Q: What does r2SCAN+U give for orthorhombic TiScMnO₄ (space group Cmc2₁)?
A: The maximum magnetic moment on an individual atom is 4.24 μB, the saturation magnetization is 0.00 T and the energy of the lowest non-ferromagnetic order relative to the ferromagnetic state is -82 meV per magnetic atom.

Q: What does r2SCAN+U give for orthorhombic Mn₃Ba₄O₉ (space group Imm2)?
A: The maximum magnetic moment on an individual atom is 4.16 μB, the saturation magnetization is 0.00 T and the energy of the lowest non-ferromagnetic order relative to the ferromagnetic state is -68 meV per magnetic atom.

Task: estimate the GGA-PBE result for Mn3F8 (space group P-1).
Answer: maximum magnetic moment on an individual atom 3.89 μB, saturation magnetization 0.38 T and energy of the lowest non-ferromagnetic order relative to the ferromagnetic state -6 meV per magnetic atom

Task: estimate the r²SCAN result for monoclinic RuScMg₂O₆ (space group Pc).
Answer: maximum magnetic moment on an individual atom 1.50 μB, saturation magnetization 0.00 T and energy of the lowest non-ferromagnetic order relative to the ferromagnetic state -15.6 meV per magnetic atom

Q: What does r²SCAN give for NbMn4Al8 (space group I4/mmm)?
A: The maximum magnetic moment on an individual atom is 2.57 μB, the saturation magnetization is 0.60 T, the absolute value of the spin polarization at EF is 28 % and the energy of the lowest non-ferromagnetic order relative to the ferromagnetic state is 54 meV per magnetic atom.

Task: estimate the r2SCAN+U result for BiNiReO6 (space group P-1).
Answer: maximum magnetic moment on an individual atom 1.65 μB, saturation magnetization 0.00 T and energy of the lowest non-ferromagnetic order relative to the ferromagnetic state -5.3 meV per magnetic atom

Task: estimate the r²SCAN result for KMn2FeS4 (space group P2/c).
Answer: maximum magnetic moment on an individual atom 3.96 μB, saturation magnetization 0.00 T and energy of the lowest non-ferromagnetic order relative to the ferromagnetic state -377 meV per magnetic atom

Q: What does r2SCAN+U+rVV10 give for monoclinic WTlOCl₄ (space group C2/m)?
A: The maximum magnetic moment on an individual atom is 0.41 μB, the saturation magnetization is 0.00 T and the energy of the lowest non-ferromagnetic order relative to the ferromagnetic state is -2 meV per magnetic atom.